Relaxed structures from a DFT study of C on S's site in Ge4SeS3 (P-1)

They can include metastable forms and reference structures, such as a clean host or a free molecule. Learned potentials proposed many of the starting structures, and made any amorphous part.

A periodic cell (CGe32S23Se8, charge -2), relaxed in HSE06:
64
Lattice="2.3529 -11.3034 -0.0003 -11.5463 -0.0593 -0.0006 -3.515 2.8268 -10.6645" pbc="T T T"
Ge -6.87 -7.441 -9.467
Ge -2.26 -1.671 -9.495
Ge -11.534 0.99 -9.468
Ge -10.283 -4.66 -9.381
Ge -4.517 -4.558 -9.407
Ge -8.006 -1.786 -9.419
Ge -1.045 -7.469 -9.322
S -13.862 0.617 -9.227
Ge -5.585 1.008 -9.17
S -9.238 -7.884 -9.092
S -12.653 -5.079 -9.084
S -6.9 -5.017 -9.093
S -10.38 -2.243 -9.104
S -4.638 -2.138 -9.076
S -8.032 0.616 -9.083
S -3.406 -7.877 -9.029
S -3.965 -5.015 -7.052
S -10.945 0.606 -7.099
Se -6.333 -7.824 -6.968
S -9.727 -5.061 -7.041
Se -1.773 -2.073 -6.995
Se -7.518 -2.175 -6.937
Se -0.575 -7.691 -6.83
S -5.266 0.645 -6.822
Ge -9.622 -7.479 -6.713
Ge -3.831 -7.402 -6.701
Ge -7.372 -4.692 -6.736
Ge -1.595 -4.62 -6.715
Ge -10.829 -1.759 -6.746
Ge -4.996 -1.724 -6.681
Ge -8.573 0.943 -6.733
Ge -0.94 -9.858 -5.29
Ge -9.85 -9.585 -3.967
Ge -3.946 -9.43 -4.024
Ge -1.952 -6.969 -4.026
Ge -7.658 -6.817 -3.976
Ge -11.055 -3.951 -4.015
Ge -5.274 -3.89 -3.98
Ge -8.804 -1.148 -4.005
Ge -3.031 -1.15 -3.964
C -1.957 -9.011 -3.761
Se -10.927 -6.463 -3.793
Se -6.315 -0.748 -3.771
S -7.469 -9.207 -3.683
Se -5.147 -6.416 -3.75
S -8.679 -3.558 -3.685
S -2.897 -3.56 -3.692
Se -12.103 -0.782 -3.705
Ge -1.444 -9.403 -1.837
S 1.062 -9.168 -1.711
S 0.026 -3.581 -1.653
S -3.503 -0.574 -1.704
S -4.58 -9.186 -1.605
S -8.052 -6.387 -1.62
S -2.289 -6.341 -1.615
S -5.749 -3.548 -1.624
S -9.181 -0.719 -1.63
Ge -2.375 -3.941 -1.359
Ge -6.963 -9.598 -1.347
Ge -10.456 -6.838 -1.329
Ge -8.137 -3.97 -1.339
Ge -5.82 -1.106 -1.316
Ge -4.639 -6.788 -1.247
Ge -11.496 -1.256 -1.119

A periodic cell (CGe32S23Se8, charge +2, net moment 2 μB), relaxed in HSE06:
64
Lattice="2.3529 -11.3034 -0.0003 -11.5463 -0.0593 -0.0006 -3.515 2.8268 -10.6645" pbc="T T T"
Ge -6.958 -7.303 -9.508
Ge -2.29 -1.732 -9.479
Ge -5.737 0.905 -9.488
Ge -12.49 -7.416 -9.449
Ge -10.322 -4.597 -9.355
Ge -4.713 -4.435 -9.362
Ge -8.095 -1.761 -9.442
Ge -11.447 1.028 -9.406
S -3.395 -7.891 -9.23
S -4.709 -2.026 -9.175
S -13.853 0.61 -9.169
S -8.124 0.662 -9.16
S -9.271 -7.836 -9.115
S -7.006 -4.887 -9.073
S -10.456 -2.184 -9.09
S -12.691 -5.039 -9.033
S -4.065 -4.978 -7.131
S -10.963 0.646 -7.061
S -5.203 0.723 -7.141
Se -0.601 -7.806 -6.965
Se -6.426 -7.74 -7.03
S -9.796 -5.026 -7.013
Se -1.791 -2.125 -6.956
Se -7.598 -2.066 -6.941
Ge -3.964 -7.345 -6.791
Ge -5.099 -1.65 -6.769
Ge -8.59 1.02 -6.784
Ge -2.819 0.982 -6.835
Ge -9.63 -7.429 -6.73
Ge -7.45 -4.594 -6.661
Ge -1.676 -4.649 -6.702
Ge -10.813 -1.752 -6.739
Ge -2.955 -1.26 -4.233
Ge -11.124 -3.93 -4.062
Ge -5.324 -3.886 -4.085
Ge -7.771 -6.756 -4.026
Ge -8.858 -0.979 -4.041
Ge -9.986 -9.582 -3.882
Ge -2.139 -6.932 -3.948
Se -11.103 -6.507 -3.798
Se -5.224 -6.413 -3.819
S -2.912 -3.612 -3.769
S -8.747 -3.426 -3.78
Se -12.041 -0.804 -3.758
Se -6.226 -0.454 -3.822
S -7.639 -9.152 -3.677
Ge -2.921 -9.578 -3.007
C -1.64 -10.415 -1.73
S -8.148 -6.245 -1.687
S -5.842 -3.558 -1.743
S 0.015 -3.564 -1.67
S -3.534 -0.773 -1.75
S -9.205 -0.66 -1.658
S -2.393 -6.389 -1.624
S -4.624 -9.056 -1.465
Ge -8.244 -3.845 -1.451
S 1.337 -9.022 -1.423
Ge -2.369 -3.955 -1.4
Ge -5.919 -1.204 -1.383
Ge -7.027 -9.571 -1.345
Ge -10.478 -6.653 -1.327
Ge -4.781 -6.663 -1.289
Ge -11.557 -1.203 -1.269
Ge -0.701 -9.367 -0.367

A periodic cell (CGe32S23Se8, charge +4), relaxed in DD-RSH-CAM with forces of up to 0.18 eV/Å left:
64
Lattice="2.3529 -11.3034 -0.0003 -11.5463 -0.0593 -0.0006 -3.515 2.8268 -10.6645" pbc="T T T"
Ge -4.832 -4.361 -9.851
Ge -12.633 -7.261 -9.682
Ge -13.799 -1.764 -9.567
Ge -8.146 -1.764 -9.47
Ge -11.402 0.939 -9.454
Ge -10.325 -4.577 -9.387
Ge -5.695 0.819 -9.424
S -9.143 -7.876 -9.255
Ge -6.955 -7.254 -9.245
S -7.034 -4.957 -9.17
S -4.675 -2.088 -9.242
S -13.82 0.662 -9.226
S -3.394 -8.008 -9.078
S -12.668 -4.925 -9.053
S -10.482 -2.175 -9.054
S -8.109 0.632 -9.072
S -4.082 -4.96 -7.563
Se -0.593 -7.768 -7.09
S -5.14 0.608 -7.097
Se -6.371 -7.784 -6.972
S -9.781 -5.056 -7.032
Se -7.554 -2.127 -6.986
Se -1.778 -2.12 -6.956
S -10.848 0.579 -6.965
Ge -2.772 1.045 -6.905
Ge -9.676 -7.432 -6.805
Ge -1.809 -4.681 -6.765
Ge -5.03 -1.803 -6.8
Ge -3.913 -7.183 -6.724
Ge -10.761 -1.881 -6.657
Ge -8.428 0.929 -6.693
Ge -7.435 -4.631 -6.618
Ge -9.542 -9.805 -4.786
Ge -2.826 -1.279 -4.617
Ge -5.357 -3.788 -4.055
Ge -8.81 -1.112 -4.089
Ge -7.728 -6.788 -4.046
Ge -11.247 -4.008 -3.983
Ge -3.854 -9.254 -3.868
Se -11.971 -0.9 -3.893
S -7.417 -9.188 -3.821
Se -5.218 -6.33 -3.826
S -8.824 -3.56 -3.786
S -2.947 -3.573 -3.82
Se -6.277 -0.545 -3.814
Se 0.282 -6.638 -3.561
Ge -1.639 -7.935 -2.527
S -8.053 -6.333 -1.681
S -5.849 -3.486 -1.707
S -9.193 -0.734 -1.714
S -4.626 -9.084 -1.627
S -0.087 -3.465 -1.636
Ge -8.219 -3.894 -1.474
S -3.632 -0.647 -1.529
Ge -6.984 -9.642 -1.448
Ge -2.507 -3.655 -1.435
Ge -5.994 -1.097 -1.374
Ge -4.95 -6.675 -1.281
S -2.576 -6.166 -1.337
Ge -11.576 -1.106 -1.349
Ge -10.354 -6.586 -1.226
S 0.932 -8.881 -1.084
C -0.772 -8.607 -0.743
Ge -1.414 -10.347 -0.057

A periodic cell (CGe32S23Se8, charge +3, net moment 1 μB), relaxed in DD-RSH-CAM:
64
Lattice="2.3529 -11.3034 -0.0003 -11.5463 -0.0593 -0.0006 -3.515 2.8268 -10.6645" pbc="T T T"
Ge -4.704 -4.328 -10.007
Ge -12.691 -7.214 -9.727
Ge -2.37 -1.631 -9.523
Ge -10.356 -4.589 -9.367
Ge -8.116 -1.796 -9.425
Ge -5.634 0.807 -9.388
Ge -11.398 0.942 -9.426
S -9.113 -7.89 -9.258
Ge -6.922 -7.25 -9.283
S -7.003 -4.98 -9.194
S -4.752 -1.865 -9.179
S -13.816 0.72 -9.186
S -3.412 -7.935 -9.098
S -8.066 0.597 -9.06
S -12.711 -4.897 -9.045
S -10.47 -2.184 -9.042
S -4.087 -4.909 -7.346
Se -0.587 -7.72 -7.108
Se -6.34 -7.795 -7.002
S -9.76 -5.055 -7.027
Se -7.548 -2.15 -6.951
S -10.838 0.591 -6.951
S -5.162 0.722 -7.033
Se -1.796 -2.086 -6.937
Ge -2.786 1.112 -6.864
Ge -9.672 -7.424 -6.814
Ge -5.032 -1.709 -6.795
Ge -3.895 -7.137 -6.685
Ge -7.373 -4.673 -6.707
Ge -1.802 -4.655 -6.706
Ge -10.777 -1.869 -6.657
Ge -8.406 0.938 -6.696
Ge -9.544 -9.792 -4.747
Ge -2.856 -1.263 -4.592
Ge -5.358 -3.826 -4.083
Ge -8.821 -1.126 -4.079
Ge -7.722 -6.795 -4.036
Ge -11.258 -4.002 -3.983
Ge -3.92 -9.271 -3.905
Se -11.985 -0.891 -3.878
S -7.415 -9.192 -3.794
Se -5.21 -6.361 -3.79
S -8.843 -3.57 -3.76
S -2.956 -3.564 -3.797
Se -6.289 -0.576 -3.805
Se 0.267 -6.642 -3.61
Ge -1.652 -7.988 -2.64
S -8.078 -6.343 -1.672
S -5.871 -3.525 -1.726
S -9.208 -0.742 -1.7
S -4.6 -9.107 -1.627
S -0.101 -3.462 -1.626
Ge -8.24 -3.911 -1.451
S -3.621 -0.787 -1.529
Ge -6.964 -9.653 -1.418
S -2.537 -6.202 -1.382
Ge -2.515 -3.673 -1.409
Ge -5.992 -1.151 -1.369
Ge -10.383 -6.646 -1.25
Ge -11.596 -1.094 -1.341
S 0.969 -8.957 -1.23
Ge -4.91 -6.705 -1.237
C -0.762 -8.745 -0.959
Ge -1.398 -10.395 -0.137

A periodic cell (CGe32S23Se8, charge +2), relaxed in DD-RSH-CAM with forces of up to 0.19 eV/Å left:
64
Lattice="2.3529 -11.3034 -0.0003 -11.5463 -0.0593 -0.0006 -3.515 2.8268 -10.6645" pbc="T T T"
Ge -4.741 -4.686 -9.579
Ge -6.898 -7.369 -9.478
Ge -2.224 -1.831 -9.466
Ge -5.79 0.956 -9.486
Ge -1.029 -7.511 -9.394
Ge -10.302 -4.685 -9.363
Ge -8.097 -1.797 -9.425
Ge -11.423 0.989 -9.396
S -4.65 -2.311 -9.254
S -3.394 -7.988 -9.136
S -9.223 -7.887 -9.081
S -12.668 -5.153 -9.071
S -7.032 -4.98 -9.064
S -10.464 -2.254 -9.089
S -13.818 0.546 -9.144
S -8.128 0.65 -9.106
S -4.029 -5.124 -7.301
S -5.146 0.505 -7.227
Se -6.376 -7.808 -7.019
S -9.789 -5.082 -7.005
S -10.948 0.576 -7.042
Se -0.542 -7.902 -6.881
Se -1.803 -2.196 -6.944
Se -7.582 -2.128 -6.923
Ge -3.864 -7.48 -6.775
Ge -1.712 -4.739 -6.77
Ge -5.053 -1.866 -6.842
Ge -2.785 0.853 -6.823
Ge -9.553 -7.479 -6.702
Ge -10.808 -1.829 -6.727
Ge -8.579 0.968 -6.723
Ge -7.431 -4.654 -6.646
Ge -1.662 -7.039 -4.161
Ge -9.896 -9.559 -4.066
Ge -2.968 -1.143 -4.061
Ge -7.705 -6.704 -4.007
Ge -11.052 -3.832 -3.969
Ge -8.789 -0.971 -3.963
Ge -5.239 -3.765 -3.904
Se -5.194 -6.314 -3.769
S -7.586 -9.123 -3.696
Se -10.865 -6.387 -3.685
Se -12.039 -0.773 -3.743
Se -6.259 -0.444 -3.653
S -8.684 -3.412 -3.65
Ge -3.865 -9.18 -3.531
S -2.864 -3.463 -3.493
C -2.139 -8.426 -2.615
S -2.473 -6.902 -1.74
S 1.2 -9.148 -1.624
S -8.042 -6.319 -1.603
S -5.779 -3.419 -1.577
S -9.23 -0.603 -1.592
S -3.47 -0.492 -1.626
S 0.066 -3.457 -1.549
S -4.912 -9.045 -1.435
Ge -7.231 -9.515 -1.315
Ge -1.061 -9.513 -1.32
Ge -4.854 -6.681 -1.256
Ge -8.16 -3.865 -1.311
Ge -10.377 -6.786 -1.209
Ge -11.549 -1.095 -1.226
Ge -5.846 -0.997 -1.226
Ge -2.217 -3.858 -1.127

A periodic cell (CGe32S23Se8, charge +1, net moment 1 μB), relaxed in DD-RSH-CAM with forces of up to 0.14 eV/Å left:
64
Lattice="2.3529 -11.3034 -0.0003 -11.5463 -0.0593 -0.0006 -3.515 2.8268 -10.6645" pbc="T T T"
Ge -6.834 -7.417 -9.395
Ge -1.109 -7.41 -9.4
Ge -10.319 -4.619 -9.381
Ge -8.023 -1.777 -9.371
Ge -2.258 -1.792 -9.426
Ge -11.421 1.022 -9.368
Ge -4.499 -4.678 -9.297
Ge -5.693 1.002 -9.319
S -12.708 -5.072 -9.055
S -4.621 -2.267 -9.071
S -10.423 -2.21 -9.054
S -13.821 0.576 -9.101
S -9.221 -7.864 -9.033
S -3.44 -7.895 -9.001
S -6.901 -4.995 -9.045
S -8.072 0.656 -9.018
S -9.778 -5.041 -7.043
S -10.934 0.619 -7.01
S -5.1 0.575 -7.024
Se -0.497 -7.89 -6.873
Se -6.369 -7.777 -6.885
S -3.978 -5.076 -6.948
Se -7.537 -2.126 -6.872
Se -1.757 -2.143 -6.907
Ge -2.713 0.847 -6.755
Ge -9.516 -7.421 -6.68
Ge -7.42 -4.654 -6.679
Ge -1.612 -4.682 -6.69
Ge -10.776 -1.785 -6.692
Ge -5.012 -1.82 -6.708
Ge -8.57 0.992 -6.655
Ge -3.874 -7.459 -6.645
Ge -1.669 -7.022 -4.598
Ge -2.985 -1.229 -4.05
Ge -9.983 -9.503 -4
Ge -7.704 -6.735 -3.956
Ge -5.317 -3.907 -4.014
Ge -11.161 -3.768 -3.959
Ge -8.756 -1 -3.939
Se -10.922 -6.325 -3.821
S -2.914 -3.628 -3.786
Se -12.035 -0.731 -3.791
Ge -3.95 -9.266 -3.729
Se -6.174 -0.537 -3.711
S -7.649 -9.135 -3.642
Se -5.176 -6.428 -3.65
S -8.778 -3.424 -3.646
C -2.154 -8.421 -3.195
S -2.301 -7.131 -1.933
S -5.831 -3.53 -1.652
S 0.995 -9.051 -1.648
S -8.16 -6.29 -1.61
S -0.144 -3.369 -1.585
S -3.234 -1.067 -1.601
S -9.22 -0.63 -1.582
Ge -1.386 -9.43 -1.533
S -4.816 -9.165 -1.524
Ge -2.574 -3.449 -1.377
Ge -7.175 -9.553 -1.295
Ge 0.984 -6.655 -1.321
Ge -8.219 -3.872 -1.319
Ge -11.592 -1.048 -1.29
Ge -4.611 -6.833 -1.178
Ge -5.654 -1.155 -1.248

A periodic cell (CGe32S23Se8), relaxed in DD-RSH-CAM with forces of up to 0.10 eV/Å left:
64
Lattice="2.3529 -11.3034 -0.0003 -11.5463 -0.0593 -0.0006 -3.515 2.8268 -10.6645" pbc="T T T"
Ge -6.817 -7.398 -9.422
Ge -1.077 -7.435 -9.376
Ge -10.294 -4.663 -9.351
Ge -4.532 -4.632 -9.355
Ge -8.026 -1.768 -9.425
Ge -2.249 -1.778 -9.428
Ge -11.431 1.005 -9.373
Ge -5.667 1.043 -9.341
S -9.185 -7.874 -9.082
S -10.394 -2.234 -9.068
S -4.62 -2.209 -9.091
S -13.829 0.587 -9.114
S -8.063 0.652 -9.072
S -3.427 -7.863 -9.026
S -12.679 -5.078 -9.048
S -6.93 -4.992 -9.036
S -9.758 -5.064 -6.995
S -3.993 -5.018 -7.008
S -10.921 0.603 -7.018
S -5.121 0.618 -7.006
Se -6.347 -7.8 -6.934
Se -0.54 -7.819 -6.891
Se -7.522 -2.142 -6.928
Se -1.743 -2.142 -6.929
Ge -9.573 -7.462 -6.707
Ge -7.39 -4.674 -6.673
Ge -1.625 -4.687 -6.675
Ge -10.773 -1.798 -6.703
Ge -5.003 -1.784 -6.718
Ge -8.538 0.977 -6.696
Ge -2.744 0.957 -6.747
Ge -3.829 -7.42 -6.646
Ge -9.857 -9.584 -4.067
Ge -3.01 -1.158 -4.078
Ge -11.067 -3.941 -3.972
Ge -5.31 -3.856 -3.96
Ge -8.793 -1.123 -3.975
Ge -3.895 -9.447 -3.902
Ge -1.931 -6.962 -3.853
Ge -7.704 -6.763 -3.944
Se -12.056 -0.808 -3.752
S -7.549 -9.169 -3.653
Se -10.935 -6.472 -3.722
Se -5.182 -6.386 -3.719
S -8.691 -3.536 -3.659
S -2.921 -3.52 -3.675
Se -6.281 -0.73 -3.724
C -2.065 -8.89 -3.316
Ge -1.084 -9.683 -1.99
S 1.101 -9.17 -1.654
S -3.445 -0.626 -1.652
S -4.694 -9.155 -1.617
S -8.078 -6.356 -1.567
S -2.344 -6.257 -1.56
S -5.765 -3.523 -1.579
S 0.01 -3.542 -1.601
S -9.198 -0.706 -1.603
Ge -7.022 -9.588 -1.295
Ge -10.465 -6.75 -1.258
Ge -8.169 -3.925 -1.305
Ge -2.41 -3.871 -1.313
Ge -5.861 -1.102 -1.262
Ge -4.706 -6.74 -1.229
Ge -11.553 -1.187 -1.239

A periodic cell (CGe32S23Se8, charge -1, net moment 1 μB), relaxed in DD-RSH-CAM:
64
Lattice="2.3529 -11.3034 -0.0003 -11.5463 -0.0593 -0.0006 -3.515 2.8268 -10.6645" pbc="T T T"
Ge -6.878 -7.427 -9.481
Ge -2.264 -1.698 -9.518
Ge -11.51 0.996 -9.495
Ge -10.255 -4.697 -9.361
Ge -4.528 -4.563 -9.405
Ge -7.983 -1.792 -9.41
Ge -1.05 -7.501 -9.32
S -13.858 0.611 -9.273
Ge -5.579 1.019 -9.182
S -9.248 -7.886 -9.083
S -12.633 -5.128 -9.064
S -6.915 -5.004 -9.094
S -10.358 -2.271 -9.092
S -4.636 -2.137 -9.054
S -8.003 0.626 -9.059
S -3.409 -7.877 -9.024
S -10.951 0.597 -7.116
Se -6.354 -7.806 -6.97
S -9.712 -5.104 -7.005
S -3.976 -5.002 -7.04
Se -1.762 -2.067 -7.01
Se -7.485 -2.166 -6.917
Se -0.562 -7.747 -6.789
S -5.173 0.646 -6.793
Ge -9.588 -7.521 -6.694
Ge -3.85 -7.391 -6.678
Ge -7.348 -4.703 -6.72
Ge -1.608 -4.611 -6.695
Ge -10.812 -1.769 -6.742
Ge -4.957 -1.74 -6.655
Ge -8.596 0.96 -6.71
Ge -1.004 -9.815 -5.279
Ge -9.876 -9.652 -3.998
Ge -3.983 -9.434 -4.026
Ge -1.95 -6.938 -4.037
Ge -7.682 -6.798 -4.003
Ge -11.06 -3.94 -4.016
Ge -5.306 -3.868 -4.005
Ge -8.82 -1.148 -4.016
Ge -2.955 -1.109 -4.006
C -1.988 -8.989 -3.762
Se -10.949 -6.459 -3.772
Se -5.165 -6.403 -3.764
Se -6.328 -0.731 -3.772
S -7.528 -9.205 -3.722
S -8.681 -3.557 -3.693
S -2.916 -3.502 -3.743
Se -12.065 -0.809 -3.687
Ge -1.443 -9.4 -1.819
S 1.047 -9.169 -1.761
S -3.506 -0.557 -1.77
S -4.611 -9.176 -1.62
S -8.057 -6.386 -1.635
S -2.312 -6.316 -1.639
S 0.031 -3.609 -1.636
S -5.748 -3.537 -1.636
S -9.155 -0.713 -1.618
Ge -6.992 -9.596 -1.357
Ge -2.38 -3.91 -1.377
Ge -10.451 -6.836 -1.311
Ge -4.664 -6.768 -1.255
Ge -8.139 -3.967 -1.344
Ge -5.82 -1.1 -1.319
Ge -11.426 -1.311 -0.98

A periodic cell (CGe32S23Se8, charge -2), relaxed in DD-RSH-CAM:
64
Lattice="2.3529 -11.3034 -0.0003 -11.5463 -0.0593 -0.0006 -3.515 2.8268 -10.6645" pbc="T T T"
Ge -6.869 -7.441 -9.479
Ge -2.264 -1.672 -9.504
Ge -11.533 0.99 -9.475
Ge -10.282 -4.662 -9.389
Ge -4.516 -4.562 -9.415
Ge -8.007 -1.786 -9.43
Ge -1.047 -7.469 -9.335
S -13.867 0.62 -9.233
Ge -5.582 1.006 -9.176
S -9.239 -7.885 -9.096
S -12.655 -5.078 -9.09
S -6.902 -5.015 -9.097
S -10.383 -2.244 -9.107
S -4.642 -2.139 -9.08
S -8.032 0.619 -9.09
S -3.408 -7.878 -9.031
S -3.965 -5.015 -7.05
S -10.944 0.606 -7.1
Se -6.335 -7.822 -6.968
S -9.727 -5.063 -7.041
Se -1.776 -2.07 -6.995
Se -7.52 -2.172 -6.938
Se -0.574 -7.698 -6.835
S -5.262 0.645 -6.821
Ge -9.618 -7.482 -6.71
Ge -3.829 -7.403 -6.695
Ge -7.371 -4.693 -6.734
Ge -1.593 -4.624 -6.711
Ge -10.827 -1.76 -6.742
Ge -4.992 -1.726 -6.677
Ge -8.57 0.942 -6.73
Ge -0.94 -9.857 -5.281
Ge -9.852 -9.582 -3.97
Ge -3.952 -9.429 -4.023
Ge -1.954 -6.963 -4.028
Ge -7.66 -6.817 -3.979
Ge -11.056 -3.948 -4.019
Ge -5.275 -3.888 -3.983
Ge -8.808 -1.147 -4.009
Ge -3.033 -1.148 -3.97
C -1.961 -9.006 -3.757
Se -10.925 -6.465 -3.794
Se -6.315 -0.749 -3.769
S -7.466 -9.208 -3.682
Se -5.144 -6.418 -3.748
S -8.679 -3.558 -3.686
S -2.896 -3.56 -3.694
Se -12.101 -0.782 -3.708
Ge -1.446 -9.402 -1.829
S 1.06 -9.17 -1.708
S -3.501 -0.571 -1.703
S -4.577 -9.189 -1.597
S -8.05 -6.388 -1.616
S -2.285 -6.339 -1.611
S 0.027 -3.583 -1.649
S -5.746 -3.549 -1.619
S -9.179 -0.718 -1.626
Ge -2.375 -3.937 -1.353
Ge -6.965 -9.597 -1.339
Ge -10.456 -6.837 -1.32
Ge -8.138 -3.969 -1.332
Ge -5.818 -1.106 -1.305
Ge -4.637 -6.788 -1.236
Ge -11.495 -1.256 -1.106

A periodic cell (CGe32S23Se8, charge +2, net moment 2 μB), relaxed in DD-RSH-CAM:
64
Lattice="2.3529 -11.3034 -0.0003 -11.5463 -0.0593 -0.0006 -3.515 2.8268 -10.6645" pbc="T T T"
Ge -12.487 -7.417 -9.456
Ge -6.958 -7.301 -9.515
Ge -2.291 -1.732 -9.49
Ge -5.734 0.901 -9.495
Ge -10.321 -4.597 -9.36
Ge -4.708 -4.426 -9.363
Ge -8.096 -1.761 -9.449
Ge -11.445 1.026 -9.412
S -3.39 -7.893 -9.223
S -4.713 -2.016 -9.18
S -13.853 0.611 -9.176
S -8.125 0.663 -9.165
S -9.273 -7.836 -9.118
S -7.004 -4.883 -9.076
S -10.459 -2.184 -9.092
S -12.693 -5.038 -9.034
S -4.066 -4.979 -7.127
S -10.962 0.646 -7.06
S -5.203 0.723 -7.138
Se -0.601 -7.806 -6.964
Se -6.429 -7.738 -7.029
S -9.794 -5.028 -7.012
Se -1.793 -2.123 -6.957
Se -7.6 -2.064 -6.94
Ge -3.961 -7.346 -6.78
Ge -5.096 -1.65 -6.764
Ge -8.588 1.018 -6.782
Ge -2.817 0.979 -6.835
Ge -9.626 -7.432 -6.725
Ge -1.675 -4.651 -6.696
Ge -7.446 -4.596 -6.655
Ge -10.811 -1.753 -6.734
Ge -2.957 -1.258 -4.242
Ge -11.124 -3.931 -4.066
Ge -5.325 -3.883 -4.088
Ge -2.144 -6.929 -3.956
Ge -7.776 -6.753 -4.03
Ge -8.864 -0.978 -4.049
Ge -9.991 -9.581 -3.884
Se -11.103 -6.511 -3.801
Se -5.224 -6.413 -3.817
S -2.911 -3.612 -3.772
S -8.748 -3.425 -3.782
Se -12.038 -0.807 -3.757
Se -6.232 -0.459 -3.828
S -7.642 -9.15 -3.678
Ge -2.926 -9.58 -3.015
S -3.533 -0.772 -1.754
C -1.641 -10.415 -1.736
S -8.146 -6.244 -1.682
S -5.842 -3.56 -1.738
S 0.016 -3.567 -1.667
S -9.201 -0.661 -1.657
S -2.39 -6.391 -1.62
S -4.623 -9.055 -1.459
S 1.338 -9.022 -1.415
Ge -2.37 -3.955 -1.396
Ge -8.246 -3.843 -1.447
Ge -5.915 -1.204 -1.376
Ge -7.029 -9.571 -1.341
Ge -10.478 -6.652 -1.321
Ge -4.779 -6.659 -1.279
Ge -11.555 -1.203 -1.26
Ge -0.705 -9.375 -0.36
